| compound | system | method | remark | result |
|---|---|---|---|---|
| silicon-I | complex of interstitial Li and Al at a substitutional site, most stable configuration of each charge state | DD-r2SCAN | - | lowest principal elastic dipole moment at charge 0 (positive sign: defect expands the lattice) 6.0 eV; median of the three elastic dipole tensor eigenvalues for the defect with charge 0 (positive when the crystal tends to expand) 6.0 eV; P1 in the 0 charge state (elastic dipole principal values ordered P1 ≥ P2 ≥ P3, positive for dilatation of the crystal) 7.8 eV |
| electron-impact cracking of BH(OH) gas to B(OH)⁺ + H + 2e⁻ | - | r2SCAN-D4//ωB97X-D3(BJ) | not checked against measurements | 0 K thermochemical threshold energy 11.98 eV |
| a shorted capacitor of wurtzite Al0.67Sc0.33N (0001) on Ti-ended TiN(111) and under Al(111) | 8 cation planes thick, ordered alloy with zigzag chains of the rarer cation, rock-salt TiN and fcc Al strained to fit the film, abrupt single-domain model, polarized toward the top interface | r2SCAN+rVV10 | not checked against measurements | average out-of-plane polar off-centering of cations relative to anions in the bulk 0.50 angstrom |
| an As dangling bond (backed by one As, one Ga and one In) near the interface of Al2O3 on As-terminated In0.5Ga0.5As(001) | 1.4 Å into the In0.5Ga0.5As from interface 2, the lower As-terminated (001) face of In0.5Ga0.5As against Al2O3, total charge 0, reaction: As• + NH3 → As-NH2 + H | DFT-HSE06 | one path at one site in one model; the bonds that change differ from those named; the released atom ends up bonded, not free; not checked against measurements | ΔE‡ (forward) 0.96 eV |